RPBE-D3(0) on r2SCAN+rVV10 geometries run on one H2O molecule on freestanding h-BN monolayer with a 13-atom hole formed by removing the three rings about one B, its 9 dangling-bond rim atoms each capped by one H (remark: r2SCAN+rVV10 missed its lab check on the few such cases measured) finished: physisorption energy (negative if bound) = -0.300 eV
RPBE-D3(0) on r2SCAN+rVV10 geometries run on one H2O molecule on suspended graphene containing a single-ring six-atom hole (remark: r2SCAN+rVV10 missed its lab check on the few such cases measured; the molecule can also react with the sheet) finished: physisorption energy (negative if bound) = -0.257 eV